First-principles data

dried a-SiO₂ substrate with strained Si exposed at the surface and free OH at 1.4 groups/nm², reaction [C6H5N]H* + Ru(EtCp)2 → [C6H5N]Ru(EtCp)* + EtCpH (Ru(EtCp)2 = bis(ethylcyclopentadienyl)ruthenium) at a full inhibitor layer of aniline (bound by aniline → C6H6N* + H*; 1.4 per nm²), simulation cell cross-section 1.45 nm² / ωB97M-V//r²SCAN+rVV10 (remark: not checked against measurements; one patch of a glass that a learned potential made; the slab has a lower form) / transition-state energy (relative to the separated reactants): 2.19 eV / activation barrier (from the adsorbed state): 3.27 eV / reaction energy (from the separated reactants to the adsorbed products): 1.11 eV / reaction energy (from the separated reactants to the separated products): 2.06 eV
pristine W(110), reaction MoO2(acac)2 → MoO(acac)2* + O* (MoO2(acac)2 = bis(acetylacetonato)dioxomolybdenum) at a full inhibitor layer of butanethiol (bound by BuSH → C4H9S* + ½ H2; 6.1 per nm²), less one molecule per cell,, 1.48 nm² periodic slab, gas held at 10 Pa / transition-state theory on rev-vdW-DF2//r²SCAN+rVV10 (remark: not checked against measurements; from a constrained structure, not a true saddle; the inhibitors move aside, over an unknown barrier; the reference layer relaxed to a lower form; the top may be a constrained point on the way into the layer; with estimated vibrations) / log10 of the rate constant of the reaction from the adsorbed state in s⁻¹ (250 °C): -22.5
pristine Cu(111), bis(cyclopentadienyl)dimethylhafnium adsorbed on a full inhibitor layer of 3-hexyne (bound by hexyne → C6H9* + ½ H2; 2.7 per nm²), simulation cell cross-section 1.48 nm² / rev-vdW-DF2//r²SCAN+rVV10 (remark: not checked against measurements) / molecular adsorption energy (negative if bound): -0.50 eV
amorphous Al2O3 with 7.2 OH per nm², reaction [C6H5FN]* + MoCl5 → Cl* + [C6H5FN]MoCl4 at a full inhibitor layer of FC6H4NH2 (bound by FC6H4NH2 + OH* → C6H5NF* + H2O; 3.6 per nm²), less one molecule per cell,, 1.11 nm² cell / HSE06-D3(BJ)//r²SCAN+rVV10 (remark: not checked against measurements; from a constrained structure, not a true saddle; one patch of a glass that a learned potential made; the products lie above the transition state; the slab has a lower form) / transition-state energy (relative to the separated reactants): -0.68 eV
pristine (100) surface of TiN, reaction Hf(MeCp)2Me2 → C14H19Hf* + H* (by C-H scission, on the surface's metal atoms; Hf(MeCp)2Me2 = dimethylbis(methylcyclopentadienyl)hafnium), simulation cell cross-section 1.78 nm² / rev-vdW-DF2//r²SCAN+rVV10 (remark: r2SCAN+rVV10 missed its lab check on barriers) / activation barrier (from the adsorbed state): 1.54 eV / transition-state energy (relative to the separated reactants): 0.56 eV
amorphous HfO₂ surface bearing 6.7 OH groups per nm², tetrakis(dimethylamido)hafnium adsorbed on a full inhibitor layer of butanoic acid (bound by nPrCOOH + OH* → C4H7O2* + H2O; 5.0 per nm²), less one molecule per cell,, 1.19 nm² periodic slab, gas held at 10 Pa / transition-state theory on HSE06-D3(BJ)//r²SCAN+rVV10 (remark: not checked against measurements; one patch of a glass that a learned potential made; with estimated vibrations) / log10 of the equilibrium fractional coverage by the intact molecule, ignoring reactions (250 °C): -7.5
pristine Rh(111), reaction MoO2Cl2 → MoO2Cl* + Cl* at a full inhibitor layer of aniline (bound by aniline → C6H6N* + ½ H2; 3.0 per nm²), less one molecule per cell,, simulation cell cross-section 0.99 nm² / r²SCAN+rVV10 (remark: r2SCAN+rVV10's magnetism here may be an artefact) / reacting Mo-Cl distance at the transition state: 2.99 Å / reacting Cl-Rh distance at the transition state: 2.34 Å
pristine Ru(0001), reaction [C5H14NSi]* + Cu(hfac)2 → hfac* + [C5H14NSi]Cu(hfac)* (Cu(hfac)2 = bis(hexafluoroacetylacetonato)copper) at a full inhibitor layer of (dimethylamino)trimethylsilane (bound by SiMe3(NMe2) → SiC5H14N* + ½ H2; 1.9 per nm²), simulation cell cross-section 1.57 nm² / optB88-vdW//r²SCAN+rVV10 (remark: not checked against measurements; from a constrained structure, not a true saddle) / transition-state energy (relative to the separated reactants): -0.71 eV
Si₃N₄ (amorphous, 4.3 F and 4.3 NH per nm² of surface), reaction Hf(NEtMe)4 → Hf(NEtMe)3* + NEtMe* (opening one of the surface's Si-N bonds; Hf(NEtMe)4 = tetrakis(ethylmethylamido)hafnium), simulation cell cross-section 1.16 nm² / r²SCAN+rVV10 (remark: crowded by its periodic images; one patch of a glass that a learned potential made; the slab has a lower form) / Hf-N distance at the transition state (a bond that the reaction forms): 2.15 Å / N-Si distance at the transition state (a bond that the reaction forms): 1.81 Å / Hf-N distance at the transition state (a bond that the reaction breaks): 2.64 Å / N-Si distance at the transition state (a bond that the reaction breaks): 2.61 Å / lower bound on the transition state's imaginary frequency: 72 cm-1
amorphous MoO₃, OH coverage 4.1 nm⁻² (native MoOx model), reaction O-H* + Ru(EtCp)(NC4H4) → O-Ru(EtCp)* + pyrrole (Ru(EtCp)(NC4H4) = (ethylcyclopentadienyl)(pyrrolyl)ruthenium), 1.46 nm² periodic slab, gas held at 10 Pa / transition-state theory on optB88-vdW//r²SCAN+rVV10 (remark: r2SCAN+rVV10 missed its lab check on sticking probabilities; an upper limit; from a constrained structure, not a true saddle; one patch of a glass that a learned potential made; with estimated vibrations) / Arrhenius activation energy of the reaction from the adsorbed state (250 °C): 0.38 eV / log10 of the rate constant of the reaction from the adsorbed state in s⁻¹ (250 °C): 9.1
a-WO₃ with 4.1 OH/nm² (W native oxide model), MoO2Cl2 adsorbed on a full inhibitor layer of trimethoxy(propyl)silane (bound by Si(nPr)(OMe)3 + H* → SiC5H13O2* + CH4O; 2.0 per nm²), less one molecule per cell,, 1.46 nm² periodic slab, gas held at 10 Pa / transition-state theory on ωB97M-V//r²SCAN+rVV10 (remark: not checked against measurements; one patch of a glass that a learned potential made; with estimated vibrations) / log10 of the equilibrium fractional coverage by the intact molecule, ignoring reactions (400 °C): -9.2
pristine Mo(110), reaction Mo(CO)6 → Mo(CO)5* + CO* at a full inhibitor layer of acetic acid (bound by AcOH → C2H3O* + O* + ½ H2; 3.9 per nm²), less one molecule per cell,, 1.54 nm² periodic slab, gas held at 10 Pa / transition-state theory on r²SCAN+rVV10 (remark: not checked against measurements; from a constrained structure, not a true saddle; no saddle was found; with estimated vibrations) / log10 of the forward rate per site in s⁻¹, ignoring the reverse reaction (250 °C): 4.2